Calculations on B1 ScN ((001) plane strained biaxially by +1%) with MACE-MPA-0 (machine-learned potential) yield an E(ε) − E(0) of 2.964 meV per atom and a mean in-plane stress (negative in compression) of 4.016 GPa.